First-principles data

Within HSE06 on r²SCAN geometries, tin interstitial in amorphous InGaZnO4 (E_F = E_g/2 above the VBM) (remark: not checked against measurements; a learned potential made the glass) is found to have a lowest-energy charge state of 4 e.

Within rev-vdW-DF2, a single Rh adatom on bare C54-TiSi2(001) (remark: the same calculation in r2SCAN+rVV10 missed its lab check on barriers; the adatom is metastable, as it's lower once it enters or rearranges the surface; it may sink or react before it hops; the thin slab distorts; the surface is metastable, as it has a lower form) is found to have an adatom migration barrier for hopping in the most favorable direction of 0.525 eV and a ΔE_hop, second easiest direction of 0.553 eV.

interstitial chlorine in amorphous indium gallium zinc oxide (In:Ga:Zn = 4:1:1) (at a site where it relaxes in charge state -1 to a chloride ion with Cl–In bond lengths of 2.59, 2.72 and 2.72 Å, Fermi level at the CBM, relative to ½Cl2) was studied in r²SCAN (remark: a learned potential made the glass; not checked against measurements; one site in one model), where its formation energy of the defect in the -1 charge state equals -0.63 eV.

Within r²SCAN, an O atom (bonded to 1 In and 2 Ga; 2.86 Å from the defect) at an O vacancy holding two H (charge 0; as two H on metals; the missing O was bonded to 1 In and 2 Ga; nearest metals Ga at 1.8 Å, In at 2.1 Å, Ga at 2.9 Å, Ga at 3.0 Å and Ga at 3.3 Å) in a-In-Ga-O (cation ratio In:Ga = 1:1) (remark: not checked against measurements; a learned potential made the glass; includes a lasting rearrangement of the glass; with the core hole its sign may differ) is found to have an O 1s binding energy shift in the initial-state approximation, relative to the O mean in the pristine film of -0.10 eV and an initial-state O 1s core-level binding energy shift relative to the same atom in the defect-free structure of -0.18 eV.

Within r²SCAN on r²SCAN+rVV10 geometries, the 180° wall between polar domains on the (10-10) plane of wurtzite Al0.833Mg0.083Ti0.083N (zigzag-type IDB*, one random solid-solution snapshot, N = 216 sites) (remark: not checked against measurements; the path didn't fully converge) is found to have a mean domain-wall motion barrier (rigid planar wall, one step) of 384 mJ/m².

gaseous ZrOI2 (name: diiodooxozirconium) was studied in ωB97M-V without VV10//ωB97X-D3(BJ), where its dipole moment μ equals 1.81 D.

The Al_Si–N_O complex in quartz (SiO2) (P3221) (charge 0, spin 1, about C1 symmetry, nucleus: O with 1 Si at 1.58 Å and 1 Al at 1.70 Å, 2.78 Å from the atom with the most spin) was studied in HSE06, where its smallest-magnitude principal value of the ¹⁷O hyperfine tensor equals -1.49 MHz, its intermediate-magnitude principal value of the ¹⁷O hyperfine tensor equals -1.79 MHz, its ¹⁷O HFC principal value A_ii (greatest in magnitude) equals -7.34 MHz and its core correction A_1c to the ¹⁷O Fermi-contact hyperfine coupling equals 1.45 MHz.

the gas-phase reaction Sc(iPr-fmd)3 → Sc(iPr-fmd)2 + iPr-fmd (iPr-fmd: N,N'-diisopropylformamidinato) was studied in a collision-limit estimate on PBE0-D3(BJ) (remark: not checked against measurements), where its log10 k_∞ (s⁻¹), upper bound, 200 °C equals -27.6, its log10 k_∞ (s⁻¹), upper bound, 300 °C equals -18.7 and its log10 k_∞ (s⁻¹), upper bound, 400 °C equals -12.5.

Within r²SCAN with semicore states, an O atom (bonded to 2 In and 1 Ga at 1.83 to 2.16 Å) in amorphous In-Ga-Zn oxide (In:Ga:Zn = 1:1:2) (defect-free, quenched sample 6) (remark: such values missed their lab check; a learned potential made the glass) is found to have a ¹⁷O NMR quadrupolar coupling parameter C_Q of 5.82 MHz.

Within LAK + Landauer transport, Si substituting for Al at the Σ5 (310)[001] symmetric tilt grain boundary in L12 Al3Sc (0.95 solutes per nm² of boundary) (remark: the same calculation in r2SCAN missed its lab check on pure metals' clean boundaries; may not be converged) is found to have a change in specific resistance relative to the clean grain boundary of 0 fΩ m², a resistance-area product of 1.81 fΩ m², an electron reflection coefficient R (mean) of 51.1 % and a Landauer G/A of 0.2826 ×10¹⁵ S/m².

the I⁺ + H⁻ ion-pair channel in gas-phase electron–HI collisions was studied in PBE0-D3(BJ)//ωB97X-D3(BJ) (remark: not checked against measurements), where its thermodynamic energy threshold E_thr at 0 K equals 12.71 eV.

Within ωB97M-V/SMD//B3LYP-D4 with no outer waters, aqueous N2H6²⁺ (singlet, protonated at amine N ×2; ligand, in any protonation state: hydrazine) is found to have a most negative donor atom charge (IAO) of -0.31 e and a partial charge on the most positive H atom from intrinsic atomic orbital analysis of 0.436 e.

The reaction Si-CH3 + NH3 → Si-NH2 + CH4 of one molecule with one Si-CH3 bond in organosilicate glass (SiCOH) with two methyl groups to three Si (modelled as Si27C18O45H54) (at one 1.83 Å bond picked as typical, with the attacked Si bonded to 3 O and 1 C, and the leaving C to 3 H and 1 Si at angles of 108°, 111° and 113° to the bond) was studied in r²SCAN+rVV10 (remark: this method missed its lab check on reaction energies; the glass is a bond-switching model), where its reaction Gibbs energy including by-product desorption to the gas phase at 25 °C and 1 bar of each gas equals -0.76 eV, its reaction Gibbs energy including by-product desorption to the gas phase at 400 °C and 1 bar of each gas equals -0.72 eV and its reaction Gibbs energy including by-product desorption to the gas phase at 900 °C and 1 bar of each gas equals -0.66 eV.

Within r²SCAN with semicore states, a Ga atom (bonded to 4 O at 1.83 to 1.86 Å) in low-density a-InGaZnO4 model with ρ = 5.24 g·cm⁻³ (pristine, quenched model 2) (remark: such values missed their lab check; a learned potential made the glass) is found to have a ⁷¹Ga NMR quadrupolar coupling parameter C_Q of 13.8 MHz.

aqueous Si-O scission with H2O2 as the etching species (no O-O cleavage, Si(OSiH3)(OH)2-OSiH3 cluster for SiO2) (extra explicit waters: 3, etchant: 1 M, mechanism: associative) was studied in ωB97M-V/SMD//B3LYP-D4 (remark: this method missed its lab check), where its Gibbs free energy of the reactant complex relative to the separated reactants at 25 °C equals 20.5 kJ/mol, its free energy of TS1 (Si–O formation with H transfer) relative to the isolated reactants at 25 °C equals 73.7 kJ/mol, its free-energy difference at 25 °C (first intermediate, an adduct, minus separated reactants) equals 70.5 kJ/mol, its Gibbs free energy change from the isolated reactants to the second transition state (hydrogen transfer) at 25 °C equals 82.2 kJ/mol, its Gibbs free energy of the second intermediate (adduct) relative to the separated reactants at 25 °C equals 78.7 kJ/mol and its Gibbs energy ΔG of the Si–O bond-breaking transition state TS3 at 25 °C referenced to infinitely separated reactants equals 81.8 kJ/mol.

Within HSE06, Li-substituted wurtzite Zn0.67Mg0.33O, 8.33% on cation sites, with 4.17% of O sites vacant to compensate (relaxed lattice parameters and positions (zero stress), one Zn28Mg16Li4O46 SQS, no configurational averaging) (remark: not checked against measurements) is found to have a clamped static relative permittivity perpendicular to the c axis of 6.81 and an ε_∥(0) for E ∥ c at fixed strain of 7.94.